crystal, symmetry, system, functional, remark, result
Os2P2NCl, Pc, "(010) surface, 5.6 Å film", DFT-LDA, -, electron affinity (EA) 4.92 eV
Ge2Si, "P3m1, trigonal", "neutral V(Ge) (site 8 of 8), supercell of 36 atoms", DFT (PBE), -, theoretical HOMO-LUMO gap 0.000 eV
MoWSSe3, "P3m1, trigonal", "Ta(W) (next to 3 S and 3 Se), substituted fraction x = 1/6", PBE+D3(BJ), doubtful, net spin magnetisation per cell 0.200 μB; largest single-site spin moment (m_max) 0.036 μB
ordered In0.2Ga0.8P, "Cm, monoclinic", -, DFT (PBEsol), doubtful, electron effective mass m* 0.30 m0
VHfO4, "Pmn2_1, orthorhombic", "Bi(V), substituted fraction x = 1/4", r2SCAN+rVV10, -, net spin magnetisation per cell 2 μB; largest single-site spin moment (m_max) 1.025 μB
24H-cadmium diiodide, -, "sheet, layer count 2", optB88-vdW, -, energy of cleavage 0.25 J/m2
(110) RuMo surface, "Pm-3m, cubic", slab thickness = 8.8 Å, DFT (PBE), -, work function 4.68 eV
ordered Si0.25Ge0.75O2, "P3, trigonal", -, AM05, -, hole conductivity effective mass (directional harmonic mean) 2.383 m0